Calculations on a cadmium dopant on a magnesium site in Ba2Mg3Zn (R-3m, No. 166) (1 out of 12) with DFT-r2SCAN yield a unit cell dimension a of 6.379 Å, a c of 16.02 Å, a mean dopant-site bond length (CN = 6) of 3.249 Å and a ΔV_atom/V_atom of -0.856 %.
Calculations on a nitrogen dopant on an oxygen site (site 3 of 3) in BeV2O6 (C2, No. 5) (with 8.33% nitrogen) with DFT-r2SCAN yield a unit cell dimension a of 9.225 Å, a lattice constant b of 3.696 Å, a c of 6.284 Å, a mean dopant-site bond length (CN = 3) of 1.971 Å and a ΔV_atom/V_atom of 1.556 %.